Simulation summary

compound, space group, case, method, remark, surface energy γ [J/m²]
tetragonal InSbO4, I4_1md, (110) slab, DFT-r2SCAN, -, 1.2
orthorhombic Cd2SnGeN4, Pmn2_1, (010) slab, r2SCAN+rVV10, -, 1.3
orthorhombic Ba2BiInS5, Pnma, (100) slab, r2SCAN+rVV10, -, 0.5
orthorhombic Sr3SnS4, Pmmm, (021) slab, r2SCAN+rVV10, -, 0.6
Ba4GeTe2, I-42d, (103) surface, r2SCAN+rVV10, may be polar, 0.6
hexagonal Ti3W2Si3O, P6_3/mcm, (10-12) slab, DFT-r2SCAN, -, 2.3
hexagonal LiSr2CuAs2, P-6m2, (10-11) slab, r2SCAN+rVV10, -, 0.9
Sr5NiPd2Zn2, Pnma, "(101) surface, another cut, no spin", DFT-r2SCAN, -, 0.6